First-principles data

With DFT (r2SCAN), we obtain for strontium vanadate fluorapatite (Sr5V3O12F) an atomic volume of 15.3 Å3/atom.